DFT results

When Ti2NbMoN4 (P3m1) (+1% [1-100] uniaxial strain) is calculated with PBE, the average strain perpendicular to the loading direction is -0.263 %.
When In3PAsSb (P3m1) is calculated with PBEsol, the formation energy is -0.12 eV atom⁻¹.
We ran PET-OMat-S (machine-learned potential) on KLiVF6 (F-43m) and found that its mean atomic volume is 14.2 Å^3/atom.
We ran LDA on a two-dimensional (2D) nanosheet of Re2S2SeTe and found that its formation energy is -0.20 eV atom⁻¹.
When MnP-type NiSi (Pnma) (P = 8 GPa) is calculated with PBE, the DOS near EF (about ±0.2 eV) is 0.254 states/eV per atom.
We ran PBEsol on Hf2Rh (I4/mcm) and found that its DOS near EF (about ±0.2 eV) is 1.301 states/eV per atom.
When RuCo2Ni (P4/mmm) is calculated with PET-OMat-S (machine-learned potential) (remark: not the ground state), the formation energy is 0.13 eV atom⁻¹.
When WVS4 (P-3m1) is calculated with LDA, the DOS near EF (about ±0.4 eV) is 0.389 states/eV per atom and the maximum local spin moment is 0.001 μB.
When cubic BaTiO3 (+2% [001] uniaxial strain) is calculated with GLLB-SC, the theoretical smallest valence-to-conduction band gap at the same k-point is 3.790 eV. Measurements on unstrained BaTiO3 (Pm-3m) find a band gap of 3.41 eV (thermal gap from high-temperature equilibrium conductivity (above 600 C), conductivity minimum vs PO2).
When In4P3As (R3m) ((0001) plane strained biaxially by -2%) is calculated with PBEsol, the theoretical electronic band gap is 0.22 eV.
When PbSnSSe (R3m) is calculated with PBE, the mean atomic volume is 27.6 Å^3/atom.
When RhRuAl2 (P4/mmm) (lattice parameters set to RhCoAl2 values) is calculated with WC, the DOS near EF (about ±0.2 eV) is 0.375 states/eV per atom and the mean carrier speed at the Fermi energy is 6.150 10⁵ m/s.
We ran PBEsol on InAlSb2 (Cm) ((010) plane strained biaxially by -1.5%) and found that its first-shell Al bond distance (max.) is 2.688 Å and its lattice strain perpendicular to the (010) planes is 1.159 %.
We ran PBE on Li4NCl (R-3m) and found that its theoretical electronic band gap is 1.80 eV.
When Sc5InN6 (C2/m) is calculated with PBEsol, the mean atomic volume is 11.4 Å^3/atom.
We ran MACE-MPA-0+D3(BJ) (machine-learned potential) on MnReS4 (P-1) (-2.25% uniaxial strain along [001], other dimensions held) and found that its strain energy is 5.264 meV/atom and its σ (uniaxial, tension positive) is -4.319 GPa.
We ran PW91 on ZnGeN2 (R3m) and found that its elastic stiffness c44 is 58.50 GPa.
We ran r2SCAN on Ge5Si11 (Pm) ((010) plane strained biaxially by -2%) and found that its mean atomic volume is 20.2 Å^3/atom.
We ran PBE on Sb2AsPO8 (C2) (remark: doubtful) and found that its CBM effective mass is 1.03 m_0.
We ran PBE on NbRu2Co (P4/mmm) and found that its min. optical phonon freq. at Γ (imag. as negative) is 133.7 cm-1.
We ran PBEsol on K5CuSb2 (R-3m) ((0001) plane strained biaxially by -1.2%) (remark: without LO-TO splitting) and found that its top zone-centre optical mode is 245 cm-1.
We ran r2SCAN on WMoGe2Si2 (Amm2) (+3% biaxial strain in the (001) plane) and found that its strain energy is 34.55 meV/atom and its mean in-plane stress σ∥ (positive = tensile) is 12.25 GPa.
We ran PBEsol on Fe6PtNi (P4/mmm) (under biaxial strain of -2.25% in the (110) plane, other dimensions fixed) and found that its total magnetic moment per atom is 2.06 Bohr magnetons per atom.
When NaLaSn2O6 (Fm-3m) is calculated with r²SCAN0, the theoretical smallest valence-to-conduction band gap at the same k-point is 4.758 eV.